{"formula": "K4Li2CaSiAs4", "sg": "I-42m", "xc": "DFT-r2SCAN", "K_0 [GPa]": 26}
{"formula": "ScNbBi2", "sg": "P-3m1", "xc": "r²SCAN+rVV10", "K_0 [GPa]": 77}